Computed values

* TiMoCo₆ (P-6m2, #187), neutral hydrogen interstitial defect, 24-site supercell, all Δμ = 0 relative to the elemental phases: r²SCAN+rVV10 formation energy E_f 0.0 eV
* CdZn₃S₃Se (Cm, #8), neutral zinc-on-sulfur antisite (site 4 of 6), 32-site supercell, all Δμ = 0 relative to the elemental phases: PET-OMAD-S (machine-learned potential) formation energy E_f 4.2 eV
* Mg5Hg3 (P63/mcm), neutral Hg-on-Mg antisite (5-fold site), 32-atom cell, Mg-rich: PBE+D3(BJ) (remark: doubtful: it includes the strain energy of another functional's geometry) formation energy E_f 0.9 eV
* SiGe₃S₈ (C2, #5), neutral vacancy on the sulfur sublattice (site 2 of 4), 24-site supercell, all Δμ = 0 relative to the elemental phases: GGA-PBE formation energy E_f 1.8 eV
* BiSb₃SeTe₅ (Cm, #8), neutral selenium-on-tellurium antisite (site 2 of 5), 30-site supercell, all Δμ = 0 relative to the elemental phases: LDA (remark: doubtful: it includes the strain energy of another functional's geometry) formation energy E_f -0.2 eV
* WMoS₄ (Pm, #6), neutral tungsten-on-molybdenum antisite, 36-site supercell, all Δμ = 0 relative to the elemental phases: optB88-vdW (remark: doubtful: it includes the strain energy of another functional's geometry) formation energy E_f 0.1 eV
* Hf₃ZrO₈ (Amm2, #38), neutral vacancy on the oxygen sublattice (site 1 of 6), 24-site supercell, all Δμ = 0 relative to the elemental phases: r²SCAN (remark: doubtful: it includes the strain energy of another functional's geometry) formation energy E_f 6.4 eV
* Ba₄Zr₃SnO₁₂ (P4/mmm, #123), neutral vacancy on the zirconium sublattice (site 1 of 2), 40-site supercell, all Δμ = 0 relative to the elemental phases: GGA-PBEsol formation energy E_f 16.7 eV
* CuAu-ordered Ga₂AsSb, neutral lithium interstitial defect, +2.4% biaxial (001) strain, 32-atom supercell, elemental reference states: GGA-PBEsol formation energy E_f -0.4 eV
* Hf3As2S3 (P-62m), neutral As-on-S antisite, 24-atom cell, from the pure elements: GGA-PBE (remark: doubtful: it includes the strain energy of another functional's geometry) formation energy E_f 2.0 eV
* millerite-type NiSe, neutral vacancy on the selenium sublattice, supercell of 30 atoms, under selenium-rich conditions: LDA (remark: doubtful: it includes the strain energy of another functional's geometry) formation energy E_f 2.9 eV
* SnSi₂Ge₃ (I-4m2, #119), neutral tin-on-germanium antisite (next to 2 Si and 2 Sn), +1% biaxial (001) strain, 54-atom supercell, elemental reference states: RPBE (remark: doubtful: it includes the strain energy of another functional's geometry) formation energy E_f 0.6 eV
* cubic ScN, neutral fluorine interstitial defect, supercell of 32 atoms, under nitrogen-rich conditions: AM05 (remark: doubtful: it includes the strain energy of another functional's geometry) formation energy E_f 0.9 eV
* SnMoS₂Se₂ (P3m1, #156), neutral selenium-on-tin antisite (next to 6 Se), 36-site supercell, all Δμ = 0 relative to the elemental phases: rVV10 formation energy E_f 0.1 eV
* W₂S₃Te (P3m1, #156), neutral sulfur-on-tungsten antisite (next to 3 S and 3 Te), 24-site supercell, all Δμ = 0 relative to the elemental phases: PBE+D3(BJ) formation energy E_f 4.0 eV
* CdZnSnGeO₆ (R3, #146), neutral tin self-interstitial, 40-site supercell, all Δμ = 0 relative to the elemental phases: LDA (remark: doubtful: it includes the strain energy of another functional's geometry) formation energy E_f 1.4 eV
* BSb (F-43m, #216), neutral copper interstitial defect, supercell of 32 atoms, under boron-rich conditions: GGA-PBE formation energy E_f 2.8 eV
* GeSiCSn (P3m1, #156), neutral vacancy on the silicon sublattice (next to 1 C), 32-site supercell, all Δμ = 0 relative to the elemental phases: MACE-MPA-0 (machine-learned potential) formation energy E_f 1.9 eV
* HfTi₃Si₈ (C222, #21), neutral hafnium-on-titanium antisite (site 1 of 2), 24-site supercell, all Δμ = 0 relative to the elemental phases: PET-MAD-S 1.6 (machine-learned potential) formation energy E_f 0.4 eV
* thiogallate-type CdAl₂Se₄, neutral vacancy on the aluminum sublattice (site 1 of 2), 35-site supercell, all Δμ = 0 relative to the elemental phases: r²SCAN formation energy E_f 4.7 eV
* Zr2CS MAX phase (P63/mmc), neutral Zr vacancy, 32-atom cell, from the pure elements: r²SCAN formation energy E_f 4.6 eV
* Ca₂Ti₂MnO₈ (C2/m, #12), neutral vacancy on the oxygen sublattice (next to 2 Ti), 26-site supercell, all Δμ = 0 relative to the elemental phases: GGA-PBEsol formation energy E_f 5.7 eV
* W₂MoS₆, neutral vacancy on the tungsten sublattice (site 1 of 2) in a sheet, 27-site supercell, all Δμ = 0 relative to the elemental phases: MACE-MPA-0 (machine-learned potential) formation energy E_f 4.4 eV
* NbSSe (P-6m2, #187), neutral vacancy on the sulfur sublattice, 24-site supercell, all Δμ = 0 relative to the elemental phases: rev-vdW-DF2 (remark: doubtful: it includes the strain energy of another functional's geometry) formation energy E_f 2.9 eV